(110) γ-CuCl surface, 11.2 Å thick film
functional: PBEsol
specific surface energy: -0.1 J/m^2

(001) Ge6 Nb1 Ta2 surface [#21], 6.7 Å thick film
functional: PW91
remark: doubtful: it includes the strain energy of another functional's geometry
specific surface energy: 1.7 J/m^2

(100) Co1 Ni6 surface [#12], 14.9 Å thick film
functional: vdW-DF
remark: doubtful: it includes the strain energy of another functional's geometry
specific surface energy: 2.3 J/m^2

(10-10) epsilon-TaN surface [#189], 10.6 Å thick film
functional: PBE
specific surface energy: 3.3 J/m^2

B2 FeRh [Pm-3m], (110) surface, 6.4 Å film
functional: PBE
specific surface energy: 1.9 J/m^2

(10-10) C1 N2 Ti3 surface [#164], 5.2 Å thick film
functional: PBEsol
specific surface energy: 3.4 J/m^2

(100) I2 K4 O1 surface [#139], 5.4 Å thick film
functional: MACE-MPA-0 (machine-learned potential)
specific surface energy: 0.2 J/m^2

(110) Hf1 O4 Sn1 surface [#12], 11.3 Å thick film
functional: SevenNet-0 (machine-learned potential)
specific surface energy: 0.8 J/m^2

InAlN2 [P3m1], (11-20) surface, 6.6 Å film
functional: PET-MAD-S 1.6 (machine-learned potential)
specific surface energy: 1.6 J/m^2

(100) Ge1 Ni1 Pd1 Si1 surface [#31], 10.1 Å thick film
functional: PET-OMat-S (machine-learned potential)
specific surface energy: 1.2 J/m^2

(010) Co4 Hf1 Si4 Zr1 surface [#12], 3.7 Å thick film
functional: r²SCAN
specific surface energy: 2.6 J/m^2

(100) ordered Hf0.5Zr0.5Ge surface [#59], 4.0 Å thick film
functional: optB88-vdW
remark: doubtful: it includes the strain energy of another functional's geometry
specific surface energy: 1.7 J/m^2

InAl3AsBi3 [Cm], (010) surface, 4.4 Å film
functional: r2SCAN+rVV10
remark: doubtful: it includes the strain energy of another functional's geometry
specific surface energy: 0.5 J/m^2

(11-20) Al1 Ta1 surface [#187], 7.3 Å thick film
functional: PET-OMat-S (machine-learned potential)
specific surface energy: 1.9 J/m^2

(110) C3 Nb1 Ta1 W1 surface [#107], 4.4 Å thick film
functional: PET-MAD-S 1.6 (machine-learned potential)
specific surface energy: 1.5 J/m^2

(100) Mo3 Nb1 W2 surface [#12], 19.0 Å thick film
functional: r²SCAN
specific surface energy: 3.9 J/m^2

(111) Cu2 O1 surface [#224], 7.3 Å thick film
functional: PBEsol
specific surface energy: 0.9 J/m^2

(001) Ag4 O4 W1 surface [#139], 9.7 Å thick film
functional: PET-OMat-S (machine-learned potential)
specific surface energy: 0.3 J/m^2

(001) rutile HfO2 surface, 9.6 Å thick film
functional: rVV10
remark: doubtful: it includes the strain energy of another functional's geometry
specific surface energy: 2.1 J/m^2

Cd2SSe [P3m1], (11-20) surface, 8.4 Å film
functional: PET-MAD-S 1.6 (machine-learned potential)
specific surface energy: 0.3 J/m^2

CuPt-ordered InAlP2 [R3m], (11-20) surface, 8.1 Å film
functional: PBE
specific surface energy: 0.7 J/m^2

(11-20) ordered ZnS0.5Se0.5 surface [#160], 7.9 Å thick film
functional: PBE
specific surface energy: 0.3 J/m^2

(110) ordered InP0.5As0.5 surface [#122], 6.4 Å thick film
functional: PET-OMat-S (machine-learned potential)
specific surface energy: 0.5 J/m^2

(11-20) Ga1 In2 P2 Sb1 surface [#156], 4.3 Å thick film
functional: PET-MAD-S 1.6 (machine-learned potential)
specific surface energy: 0.4 J/m^2

(001) Re1 W2 surface [#69], 6.6 Å thick film
functional: EAM (force field)
specific surface energy: 2.5 J/m^2

(10-10) NiAs-type VP surface [#194], 8.1 Å thick film
functional: CHGNet 0.3.0 (machine-learned potential)
specific surface energy: 0.8 J/m^2

(110) ordered K0.5Na0.5H surface [#123], 10.3 Å thick film
functional: PET-OMat-S (machine-learned potential)
specific surface energy: 0.1 J/m^2

(010) ordered W0.5Mo0.5 surface [#65], 6.7 Å thick film
functional: EAM (force field)
specific surface energy: 2.4 J/m^2

(100) O3 Sn2 Zn1 surface [#12], 13.3 Å thick film
functional: r²SCAN
specific surface energy: 0.5 J/m^2

(100) ordered Ta0.5Nb0.5N surface [#44], 5.8 Å thick film
functional: PET-OMAD-S (machine-learned potential)
specific surface energy: 3.3 J/m^2

(110) Co1 Mn1 Ni1 Pd1 surface [#25], 4.2 Å thick film
functional: revPBE
remark: doubtful: it includes the strain energy of another functional's geometry
specific surface energy: 1.6 J/m^2

(10-10) Al1 Ti1 surface [#164], 5.1 Å thick film
functional: r²SCAN
remark: doubtful: it includes the strain energy of another functional's geometry
specific surface energy: 1.6 J/m^2